Computed values

* KBiO2 (C2/c): a calculation of effective masses (r2SCAN on HSE06's structure, without spin-orbit coupling) hole mass in the lightest direction 0.72 mₑ, hole mass in the heaviest direction 5.25 mₑ, holes' distance to the next band at their edge 0.90 eV, electrons' least distance to the next band, among the states near their edge 1.46 eV, holes' least distance to the next band, among the states near their edge 0.75 eV
* Ca2Cu2I (P-6m2): r2SCAN+rVV10 magnetic moment 0.00 μB/atom
* TlNi2S3 (P-3m1): r2SCAN+rVV10 magnetic moment 0.00 μB/atom
* Cs3Ge2Cl7 (I4/mmm): HSE06 theoretical band gap 1.82 eV